{"compound": "amorphous Al2O3 between TiN(001) electrodes with 5.2 more O per nm²", "system": "Al atom (bonded to 3 O at 1.75 to 1.86 Å and 1 N at 1.83 Å; bonded to the added N; 2.9 Å into the amorphous Al2O3 from the electrode's outer plane) at N on O's site (1.9 Å into the amorphous Al2O3 from the electrode's outer plane) in a stack", "method": "DFT-r2SCAN", "remark": "one small model of the interface; the stack has a lower, rebuilt form", "ground-state Bader charge of Al [e]": 2.56, "number of extra electrons on the core-ionised atom in bands within approximately 1 eV of the Fermi level": 0.00}
{"compound": "monoclinic HfO₂", "system": "Al on the Hf site paired with interstitial Cu (Al_Hf–Cuᵢ), charge +2, atom: Al with 6 O at 1.84 to 2.19 Å and 1 Cu at 2.52 Å, part of the defect", "method": "DFT-r2SCAN", "ground-state Bader charge of Al [e]": 2.52}
{"compound": "AlN (aluminum nitride)", "system": "Li on the Al site paired with S on the N site (Li_Al–S_N), q = -1", "method": "DFT-r2SCAN", "average Bader charge of 2 Al atoms 3.7 Å from the defect center [e]": 2.40}
{"compound": "bare Cu₂O(111) surface", "system": "Al atom (in CH3Al; bonded to C, and to 3 O of the surface) of reacted AlMe3 (split into CH3Al (on O), CH3 (on O) and CH3CuO (with CuO from the slab, with no bond to the surface)), coverage 0.81 × 10¹⁴ cm⁻²", "method": "r2SCAN on r2SCAN+rVV10 geometries", "remark": "another termination may be more stable; the surface is metastable, as it has a lower form; includes a rearrangement of the slab; other products may be lower", "ground-state Bader charge of Al [e]": 2.41, "Bader charge of Al with the core hole (hole charge included) [e]": 2.73, "change in adsorbate Bader electron population from the ground state to the core-hole state (overestimates electron transfer)": 0.28}